DFT results

compound & space group & case & theory & remark & result \\
\hline
Dy3AgGeS7 & P63 & - & r²SCAN & - & E$_{form}$ -1.62 eV per atom \\
Cu2HgGeSe2S2 & C2 & Mg on Cu's site, in the growth that favours it most & r2SCAN with HSE06 band edges & - & defect formation energy at mid-gap 0.34 eV \\
TiSi$_2$O$_6$ & C2/c & substitutional Cl impurity at the O site ($\mathrm{Cl_{O}}$), on the 8f position with (x, y, z) = (0.14, 0.24, 0.22) & r2SCAN with HSE06 band edges & further charges may be stable & PL FWHM (300 K, hole capture, initial charge 0) 0.69 eV \\
SrLaAsSe & R3m & Mg on La's site & HSE & - & (1−/0) thermodynamic transition level above the valence band edge 0.03 eV; (1−/0) thermodynamic transition level below the conduction band edge 1.33 eV \\
beta-V2O5 & P21/m & self-trapped hole & r2SCAN+rVV10 & - & trapping energy 0.32 eV; energy level above the valence band maximum 0.96 eV; energy cost of the lattice distortion 0.64 eV \\
(001) AlFe$_3$Si$_2$ surface & P4/mmm & outermost layer Fe, subsurface Si and, on the other side, outermost layer Al, subsurface Fe & r²SCAN & - & average surface energy of the two slab faces 3.15 J m-2; mean surface stress (f$_{xx}$ + f$_{yy}$)/2 (tension positive) 2.5 N/m \\
cubic Sc$_2$O$_3$ & Ia-3 & oxygen–scandium divacancy ($\mathrm{V_{O}}$–$\mathrm{V_{Sc}}$) & HSE & the host may rearrange around v_O–v_Sc(+2); the host may rearrange around v_Sc(+2); a lower state of v_Sc(+2) may be missing & binding energy for Fermi level at the host's own trapped hole's level (energy released on pairing) 0.21 eV \\
monoclinic HfO$_2$ & - & substitutional Au impurity at the Hf site ($\mathrm{Au_{Hf}}$) & DD-RSH-CAM & - & (1−/1+) thermodynamic transition level above the valence band edge 1.75 eV; (1−/1+) thermodynamic transition level below the conduction band edge 5.12 eV; (2−/1−) thermodynamic transition level above the valence band edge 3.66 eV; (2−/1−) thermodynamic transition level below the conduction band edge 3.21 eV; (3−/2−) thermodynamic transition level above the valence band edge 4.37 eV; (3−/2−) thermodynamic transition level below the conduction band edge 2.49 eV \\
(101) Mg$_3$Te$_2$Se surface & Cc & outermost layer Mg, subsurface MgTe$_2$Se, from the bulk band edges & r2SCAN+rVV10 & - & electron affinity (EA) 3.20 eV \\
(011) Sc$_5$Sb$_4$Te surface & Immm & outermost layer a half layer of Te, subsurface Sc & r2SCAN+rVV10 & - & scalar surface stress ½ Tr f (positive if tensile) 0.5 N/m \\
(100) RuSbS surface & P2$_1$/c & outermost layer S, subsurface Ru & r²SCAN & - & scalar surface stress ½ Tr f (positive if tensile) -0.3 N/m \\
(10-12) NiBiTeO$_6$ surface & P-31c & outermost layer 2 O, subsurface 2 O and NiTe, from the bulk band edges & r²SCAN & - & ionization potential (IP) 6.66 eV \\
Bi$_2$Mg$_2$Sr & P-3m1 & Bi vacancy ($\mathrm{V_{Bi}}$) & HSE & - & (0/1+) thermodynamic transition level above the valence band edge 0.99 eV; (0/1+) thermodynamic transition level below the conduction band edge 0.14 eV \\
α-BiAsO$_4$ & - & substitutional Mo impurity at the As site ($\mathrm{Mo_{As}}$) & HSE & - & (1−/1+) thermodynamic transition level above the valence band edge 3.30 eV; (1−/1+) thermodynamic transition level below the conduction band edge 1.52 eV; (2−/1−) thermodynamic transition level above the valence band edge 3.69 eV; (2−/1−) thermodynamic transition level below the conduction band edge 1.13 eV; (3−/2−) thermodynamic transition level above the valence band edge 4.30 eV; (3−/2−) thermodynamic transition level below the conduction band edge 0.52 eV \\
(011) GaCo$_5$Y$_5$ surface & Cmcm & outermost layer Y, subsurface YCo$_2$ & r²SCAN & - & scalar surface stress ½ Tr f (positive if tensile) 1.2 N/m \\
(110) PdBa$_8$O$_2$ surface & C2/m & outermost layer Ba, subsurface Ba and O & r2SCAN+rVV10 & - & scalar surface stress ½ Tr f (positive if tensile) -0.1 N/m \\
(101) Au$_4$Ti surface & I4/m & outermost layer Au, subsurface Ti & r²SCAN & - & E$_{vac}$ − E$_F$ 4.68 eV \\
(001) PbSe$_3$ surface & P2$_1$/m & outermost layer Se, subsurface Pb, from the bulk band edges & r2SCAN+rVV10 & - & electron affinity (EA) 4.54 eV \\
wurtzite MgTe & - & substitutional Ni impurity at the Mg site ($\mathrm{Ni_{Mg}}$) & r2SCAN+rVV10 with HSE06 band edges & - & number of unpaired electrons per defect of charge +1 3; number of unpaired electrons per defect of charge 0 2; number of unpaired electrons per defect of charge -1 1 \\
(100) CrLaOS$_2$ surface & Pnma & outermost layer S, subsurface Cr & r²SCAN & - & calculated band gap at the surface 1.10 eV \\
(211) Sr$_2$B$_2$O$_5$ surface & P2$_1$/c & outermost layer 2 O, subsurface 2 O and Sr$_2$B$_2$O$_2$ & r²SCAN & - & E$_{SS}$ − E$_V$ (filled surface states) 0.39 eV; unoccupied surface-state position below the conduction band edge 0.22 eV; scalar surface stress ½ Tr f (positive if tensile) 0.4 N/m \\
(0001) IrNiF$_6$ surface & P-31c & outermost layer 3 F, subsurface Ir & r²SCAN & - & E$_{vac}$ − E$_F$ 8.23 eV \\
Cu2ZnSnS4 & I-4 & Al on Sn's site & r2SCAN with HSE06 band edges & - & (1−/0) thermodynamic transition level above the valence band edge 0.06 eV; (1−/0) thermodynamic transition level below the conduction band edge 1.25 eV \\
PtSi3P2 & P1 & (20-3) surface, ending in 0.5 Si (out of PtSi2P) over SiP, from the bulk band edges & r²SCAN & - & ionization potential (IP) 5.16 eV \\